Calculated properties

Crystal; Symmetry; Case; Method; Remark; Formation energy [eV per atom]; experiment
NaBiSe2; Fd-3m; -; LDA; doubtful: it includes the strain energy of another functional's geometry; -0.78; -
Sn₃Ge₃Se₂STe₃; Cm, monoclinic; -; PBEsol; -; -0.26; -
Al₄SbAs₃; P-43m, cubic; -; PET-OMAD-S (machine-learned potential); -; -0.33; -
PdPtNi₂Ge₂Si₂; Pm, monoclinic; -; PBEsol; -; -0.50; -
RuS₂; Pnnm, orthorhombic; -; PBE+rVV10L; doubtful: it includes the strain energy of another functional's geometry; -0.63; RuS2 (Pa-3): formation enthalpy = -206 kJ/mol (298 K)
In2Al6As5N3; Pm; -; r²SCAN; -; -0.56; -
Ba₂CaPbGe₄O₁₂; I4/mmm, tetragonal; -; MACE-MPA-0 (machine-learned potential); -; -2.04; -
ZrHf5C2N4; C2/m; -; PET-MAD-S 1.6 (machine-learned potential); -; -1.71; -
Hf₂ZrSe₃Te₃; Cm, monoclinic; 2D form, layer number N = 1; LDA; doubtful: it includes the strain energy of another functional's geometry; -1.01; -
Nb₄CN; P2₁/m, monoclinic; -; PET-OMAD-S (machine-learned potential); -; -0.75; -
Hg₂ZnTe₃; Imm2, orthorhombic; -; PET-OMat-S (machine-learned potential); -; -0.26; -
TiCoNi2Si2; Pmc21; -; PET-OMat-S (machine-learned potential); -; -0.58; -
Fe₃Co₅; Pmm2, orthorhombic; -; PBE; -; -0.01; -
PbSiGe2; R3m; -; PBE; -; 0.23; -
AuCuSn₂; P-3m1, trigonal; -; PBEsol; doubtful: it includes the strain energy of another functional's geometry; -0.12; -
Fe₂Co₄InAl; R-3m, rhombohedral; -; r²SCAN; doubtful: it includes the strain energy of another functional's geometry; -0.18; -
Na₂SrCdSb₂; Pmc2₁, orthorhombic; -; PBE+D3(BJ); doubtful: it includes the strain energy of another functional's geometry; -0.63; -
SnMoS₄; Cm, monoclinic; -; LDA; doubtful: it includes the strain energy of another functional's geometry; -0.48; -
Sr₃CaPb₂Ti₂O₁₂; P-4, tetragonal; -; PBEsol; -; -2.47; -
MnBi₂Te₄; R-3m, rhombohedral; 2D form, layer number N = 1; SevenNet-0+D3(BJ) (machine-learned potential); -; -0.16; -
Pt₂Pd₃; C2/m, monoclinic; -; MACE-MPA-0 (machine-learned potential); -; -0.03; -
PdNb2S6; C2/m; sheet, 1 layer; LDA; doubtful: it includes the strain energy of another functional's geometry; -0.96; -
ThCr2Si2-type BaRh₂As₂; -; -; r²SCAN; -; -0.94; -
BN; P-6m2, hexagonal; 2D form, layer number N = 1; revPBE; doubtful: it includes the strain energy of another functional's geometry; -1.16; -